Simulation summary

Compound & Space group & Case & Theory & Remark & Result \\
\hline
solid C7H16BN (SMILES [BH3-][N+]12CCC(CC1)CC2) & - & crystal type: molecular, space group: P213, formula units per primitive cell: 4 & rev-vdW-DF2 & - & density 1.080 g/cm^3; lattice constant 9.163 Å; lowest optical phonon frequency at Γ 35 cm^-1 \\
HfN & Fm-3m & randomly placed Cu atoms on Hf sites, 12.0 per 100 lattice sites, or 24% of the Hf sites & DFT-PBEsol & the lattice partly rebuilt itself on relaxing; not fully relaxed & density 11.9 g/cm^3; (V − V_perfect)/V_perfect at equal number of lattice sites (uncertainty ≥ 0.5 pp) 1.2 % \\
CuAl & C2/m & randomly placed N atoms on Cu sites, defect-to-lattice-site ratio 6.0:100, corresponding to 12% of the copper positions & DFT-PBEsol & the lattice partly rebuilt itself on relaxing & density 5.16 g/cm^3; (V − V_perfect)/V_perfect at equal number of lattice sites (uncertainty ≥ 0.5 pp) -0.6 % \\
V,N-codoped monoclinic ZrO2 (P21/c) with V on 6.25% of cation sites and N on 3.12% of anion sites & - & σ = 0, single SQS configuration, Zr30V2O62N2 & r2SCAN+rVV10 & - & density 5.748 g/cm^3; effective polar phonon frequency 346 cm^-1 \\
structurally amorphous Co35Ta65 & - & melt-quenched, collinear ferromagnetic initialisation & DFT-PBEsol & a learned potential made the glass & density 15.2 g/cm^3 \\
Rh & Fm-3m & randomly placed Ag atoms on Rh sites, 12.0 defects per 100 lattice sites & DFT-PBEsol & - & density 12.4 g/cm^3; (V − V_perfect)/V_perfect at equal number of lattice sites (uncertainty ≥ 0.5 pp) 2.7 % \\
tetragonal (P42/nmc) ZrO2 with Mg on 6.25% of the cation sites and Nb on 12.5% of the cation sites & - & stress-free, one quasi-random Zr26Nb4Mg2O64 cell & r2SCAN+rVV10 & - & density 5.941 g/cm^3; effective polar phonon frequency 198 cm^-1 \\
solid Mn(C7H11)(PMe3)(CO)2 (C7H11 has SMILES C=C(C)[CH-]C(=C)C) & - & molecular crystal, SG Pnma, 4 f.u./primitive cell & rev-vdW-DF2 & - & density 1.467 g/cm^3; shortest cell axis length 8.741 Å; second largest of the lattice parameters a, b and c 11.322 Å; lattice constant along the longest cell axis 12.909 Å; lowest optical phonon frequency at Γ 40 cm^-1 \\